Simulation summary

CuMn2InTe4 [I-42m] by LDA → theoretical min. direct gap 0.862 eV
tetragonal FeSn4 [#124] by PBEsol+DMFT → theoretical energy band gap 0.00 eV
cubic TiIrCuIn [#216], (111) plane strained biaxially by -0.8% by r2SCAN → mean density of states in a window of roughly ±0.2 eV centred on E_F 0.785 states/eV per atom, average Fermi velocity 3.125 10⁵ m/s, energy relative to the unstrained structure 1.736 meV atom⁻¹, mean in-plane normal stress in the tension-positive convention -2.104 GPa
tetragonal Rb3TcO4 [#121], +2% uniaxial deformation along [100], cell otherwise fixed by mBJ → theoretical energy band gap 1.61 eV
GeSe [P63/mmc], +2.4% biaxial strain in the (10-10) plane, other dimensions held by OFR2 → mean density of states in a window of roughly ±0.2 eV centred on E_F 0.190 states/eV per atom, average Fermi velocity 4.329 10⁵ m/s, energy relative to the unstrained structure 9.934 meV atom⁻¹, mean in-plane normal stress in the tension-positive convention 3.267 GPa
cubic Ag3TlZrS4 [#215] by r2SCAN (remark: doubtful) → m_e* 0.66 m_e
cubic BaSiBr6 [#225] by LDA+SOC → theoretical min. direct gap 1.230 eV
monoclinic Ba2SrWO6 [#12], (010) plane strained biaxially by +0.75% by r2SCAN0 → theoretical min. direct gap 5.491 eV
monoclinic ordered Sn0.25Ge0.75O2 [#12], ε_[100] = +1%, uniaxial by GLLB-SC → hole effective mass (harmonic mean over directions) 1.479 m_e
rhombohedral ordered CdS0.8Se0.2 [#160], ε_biax = +1% in the (0001) plane, all other strains zero by r2SCAN → hole effective mass (harmonic mean over directions) 0.396 m_e, energy relative to the unstrained structure 1.651 meV atom⁻¹, mean in-plane normal stress in the tension-positive convention 1.287 GPa
cubic Sr2AgBi [#225] by HSE06 → theoretical energy band gap 0.00 eV
triclinic C4H20Al4Cl2P2O6 [#2] by r2SCAN+D3(BJ) → m_e* 1.48 m_e
tetragonal YbScRh2Te2 [#115] by PBEsol → formation energy per atom -1.03 eV/atom
cubic ordered PbHf0.5Zr0.5O3 [#225] by MS1 (remark: doubtful: it includes the strain energy of another functional's geometry) → formation energy per atom -2.54 eV/atom
tetragonal NiZrGeAs [#129] by TM → mean density of states in a window of roughly ±0.2 eV centred on E_F 0.673 states/eV per atom, degree of spin polarisation around E_F -37.63 %, largest atomic spin magnetic moment 0.200 μB
MgHg2Hf3Ti3Ag3 [Cmm2], +1% uniaxial strain along [010], other dimensions held by HSE06 → mean density of states in a window of roughly ±0.4 eV centred on E_F 0.356 states/eV per atom
rhombohedral Pb3CdSnS5 [#160] by MACE-MPA-0 (machine-learned potential) → atomic volume 25.3 Å3/atom
cubic KVN2 [#227] by LDA → theoretical energy band gap 0.57 eV
high-pressure clinoenstatite (MgSiO3) [#15] by HSE06 → theoretical min. direct gap 6.713 eV, median energy of optical transitions 14.82 eV; vs lab value: MgSiO3 (enstatite, Pbca): band gap 8.8 eV (300 K, normal-incidence specular reflectance)
hexagonal Ta3Pd2PtIn3 [#189] by PBEsol → bulk modulus K 178 GPa
hexagonal MnCoGe [#194] by RPA@PBEsol (remark: doubtful: it includes the strain energy of another functional's geometry) → formation energy per atom -0.16 eV/atom
tetragonal ordered Ba0.5Ca0.5O [#123] by r2SCAN → formation energy per atom -2.78 eV/atom
orthorhombic ordered Hf2TiSi0.5Ge1.5 [#38], ε_[100] = +1.2%, uniaxial by r2SCAN → unit cell dimension a 3.783 angstrom, unit-cell parameter b 9.711 angstrom, unit-cell parameter c 9.689 angstrom, ρ 9.852 g cm⁻³, mean NN distance 2.625 angstrom, shortest Ge nearest-neighbour distance 2.516 angstrom
monoclinic Ba2SnTe3 [#15], under 3 GPa by LDA → theoretical min. direct gap 1.304 eV